First-principles data

| formula | symmetry | functional | maximum thickness-shear-mode (TSM) coupling coefficient k² [%] | largest effective e31 of a substrate-clamped film [C m⁻²] | energy-harvesting figure of merit FOM_max [GPa] |
|---|---|---|---|---|---|
| ordered Cd0.125Zn0.875Se | #216 | r²SCAN | 0.0 | 0.03 | 0 |
| BaCo(CO3)F2 | #173 | r2SCAN+U and HSE06 | 0.4 | 0.12 | 0.16 |